Calculated properties

At the GGA-PBEsol level, TaWMoSi6 (Cm) (+4.5% shear strain between [100] and [010]) shows a D(E) averaged from about 0.2 eV below to about 0.2 eV above EF of 0.253 states/eV per atom, a strain-induced change in total energy of 17.90 meV atom⁻¹ and a shear component of the stress tensor of 9.257 GPa.
At the MACE-MPA-0 (machine-learned potential) level, CoCuAl2 (P4/mmm) shows an arithmetic mean of the Voigt and Reuss shear moduli of 70.95 GPa, a modulus of elasticity (Hill average) of 184.9 GPa, a C11 of 219.6 GPa, a C12 of 124.4 GPa, a C13 of 131.0 GPa and a C33 of 199.1 GPa.
At the DFT-LDA level, ordered Ga0.5Al0.5As0.5Sb0.5 (R3m) (uniaxial [0001] strain of +2%, laterally clamped) shows a calculated minimum direct energy gap of 0.287 eV.
At the HSE06@PBE level, ordered Mg0.5Cd0.5SnP2 (I-4) (+3% biaxial strain parallel to (001)) shows a calculated energy band gap of 1.38 eV.
At the vdW-DF-cx level, ordered Hf0.25Zr0.75O2 (Pmm2) (remark: doubtful) shows a mh* (harmonic average over directions) of 1.564 m0.
At the GGA-PBE level, Co2Ni2GeSi3 (Pm) shows an E_form of -0.45 eV per atom.
According to PET-OMAD-S (machine-learned potential), Ga2Al2GeO8 (C2/m) (under an applied pressure of 1.5 GPa) has an average volume per atom of 10.2 Å^3/atom.
According to SCAN, rhombohedral AlLaO3 (remark: doubtful) has a mh* (harmonic average over directions) of 1.652 m0.